1. BaLaAuTe3 (P2_1/m), V_{Te}^× (next to 3 Au, 2 Ba and 1 La), 24-atom cell, from the pure elements: HSE06 hybrid DFT (remark: doubtful: it includes the strain energy of another functional's geometry) formation energy 1.88 eV
2. CoNi3(110) surface (P4/mmm), 5.2 Å film: DFT (PBEsol) net magnetic moment 0.96 μB per atom
3. CaRuAsF(100) surface (P4/nmm), 8.1 Å film: rev-vdW-DF2 density of states within about 0.2 eV of the Fermi level 0.374 states/eV per atom
4. BaNi3 (P6_3/mmc), Y_{Ba}, 1 in 8: r2SCAN meta-GGA density of states within about 0.4 eV of the Fermi level 0.997 states/eV per atom